Calculated properties

- ordered In0.875Al0.125P (#216), zinc at an interstitial site (Zn_i): r2SCAN+rVV10 volume that one added Zn atom takes up 22.3 Å³, change of the cell's net moment with one Zn atom added 0.00 μB
- MnCuAs (copper manganese arsenide) (#62), zinc at an interstitial site (Zn_i): r2SCAN meta-GGA volume that one added Zn atom takes up 37.8 Å³, change of the cell's net moment with one Zn atom added 0.03 μB
- TaW (#227), zinc at an interstitial site (Zn_i): r2SCAN meta-GGA volume that one added Zn atom takes up 22.4 Å³, change of the cell's net moment with one Zn atom added 0.00 μB